Calculated properties

Compound, Case, Functional, Remark, Result
5-layer stack of WS2 in AbA CaC BcB CbC BcB stacking, "bottom-up stacking notation, uppercase anions", r2SCAN+rVV10, not checked against measurements, "V_5 − V_4 (mean electrostatic potential at each layer's atoms, layers numbered from the bottom) -6.9 mV; interlayer electron transfer from layer 4 up to layer 5 0.07 ×10¹² cm⁻²"
5-layer stack of BN in Ab Bc Ab Ba Cb stacking, "bottom-up stacking notation, uppercase anions", r2SCAN+rVV10, not checked against measurements, "V_5 − V_4 (mean electrostatic potential at each layer's atoms, layers numbered from the bottom) -142.5 mV; interlayer electron transfer from layer 4 up to layer 5 3.29 ×10¹² cm⁻²"
5-layer stack of WSe2 in AbA CaC AbA BcB CaC stacking, "bottom-up stacking notation, uppercase anions", r2SCAN+rVV10, not checked against measurements, "V_5 − V_4 (mean electrostatic potential at each layer's atoms, layers numbered from the bottom) -54.9 mV; interlayer electron transfer from layer 4 up to layer 5 1.50 ×10¹² cm⁻²"
"MoS2 (6 ML, layer sequence AbA BcB AbA BcB AbA BcB)", "bottom-up stacking notation, uppercase anions", r2SCAN+rVV10, not checked against measurements, "V_5 − V_4 (mean electrostatic potential at each layer's atoms, layers numbered from the bottom) 53.6 mV; interlayer electron transfer from layer 4 up to layer 5 -1.79 ×10¹² cm⁻²; V_6 − V_5 (mean electrostatic potential at each layer's atoms, layers numbered from the bottom) -61.2 mV; interlayer electron transfer from layer 5 up to layer 6 1.79 ×10¹² cm⁻²"
5-layer stack of InSe in AbbA BccB CaaC AbbA BccB stacking, "bottom-up stacking notation, uppercase anions", r2SCAN+rVV10, not checked against measurements, "V_5 − V_4 (mean electrostatic potential at each layer's atoms, layers numbered from the bottom) -15.5 mV; interlayer electron transfer from layer 4 up to layer 5 0.42 ×10¹² cm⁻²"
a 5-layer stack of MoSe2 in AbA BcB AbA BcB AbA stacking, "sites lettered from the bottom, anions in capitals", r2SCAN+rVV10, not checked against measurements, "V_5 − V_4 (mean electrostatic potential at each layer's atoms, layers numbered from the bottom) 38.3 mV; interlayer electron transfer from layer 4 up to layer 5 -1.42 ×10¹² cm⁻²"